formula, space group, theory, E_latt from CCSD(T) [kJ/mol]
C2SF6, P2_1/m, "CCSD(T) on pairs of molecules (with Hartree-Fock, MP2 and D4 for the rest)", 40.5